Computed values

1. Sr3Au4Al2 (C2/m): DFT-r2SCAN average net Bader charge per Sr atom 1.40 e, average net Bader charge per Au atom -1.74 e, average net Bader charge per Al atom 1.37 e
2. Zr₆PtSe₂ (P-62m): DFT-r2SCAN average net Bader charge per Zr atom 0.97 e, average net Bader charge per Pt atom -2.53 e, average net Bader charge per Se atom -1.65 e